Calculated properties

DFT-r2SCAN predicts that BaSrBiZnO<sub>6</sub> [F-43m] (remark: the magnetic order is undecided) has a maximum atomic magnetic moment μ<sub>max</sub> of 0.10 Bohr magnetons, a magnetization of 0.05 T and a magnitude of the spin polarization at the Fermi level of 43 %.
r2SCAN+rVV10 predicts that Tb<sub>2</sub>MnVO<sub>8</sub> [I-4m2] (remark: 4f moments left out; the magnetic order is undecided) has a maximum atomic magnetic moment μ<sub>max</sub> of 1.45 Bohr magnetons, a magnetization of 0.15 T and an energetic preference for ferromagnetism over the lowest-lying alternative ordering of -3 meV per magnetic atom.
r2SCAN+U gives SrMnO<sub>3</sub> [Pm-3m] a maximum atomic magnetic moment μ<sub>max</sub> of 2.51 Bohr magnetons, a magnetization of 0.00 T and an energetic preference for ferromagnetism over the lowest-lying alternative ordering of -75 meV per magnetic atom. As measured, it has an ordered moment of 2.6 μB (cubic, for Mn, 77 K).
r2SCAN+U predicts that Sr<sub>2</sub>CoSbO<sub>6</sub> [P-1] has a maximum atomic magnetic moment μ<sub>max</sub> of 2.98 Bohr magnetons, a magnetization of 0.00 T and an energetic preference for ferromagnetism over the lowest-lying alternative ordering of -51 meV per magnetic atom.
DFT-r2SCAN gives Ni5CuZn3 [I4mm] (remark: the magnetic order is undecided) a maximum atomic magnetic moment μ<sub>max</sub> of 0.34 Bohr magnetons, a magnetization of 0.04 T, a magnitude of the spin polarization at the Fermi level of 14 % and an energetic preference for ferromagnetism over the lowest-lying alternative ordering of 1 meV per magnetic atom.
r2SCAN+U predicts that InV<sub>7</sub>O<sub>18</sub> [C2] (remark: the magnetic order is undecided) has a maximum atomic magnetic moment μ<sub>max</sub> of 1.41 Bohr magnetons, a magnetization of 0.04 T and an energetic preference for ferromagnetism over the lowest-lying alternative ordering of 0.0 meV per magnetic atom.
r2SCAN+U gives V<sub>6</sub>Si<sub>4</sub>O<sub>17</sub> [P1] a maximum atomic magnetic moment μ<sub>max</sub> of 1.52 Bohr magnetons, a magnetization of 0.00 T and an energetic preference for ferromagnetism over the lowest-lying alternative ordering of -33 meV per magnetic atom.
DFT-r2SCAN gives LiTaNb<sub>2</sub>HO<sub>3</sub> [P4/mmm] a maximum atomic magnetic moment μ<sub>max</sub> of 0.22 Bohr magnetons, a magnetization of 0.00 T, a magnitude of the spin polarization at the Fermi level of 0.00 % and an energetic preference for ferromagnetism over the lowest-lying alternative ordering of -4 meV per magnetic atom.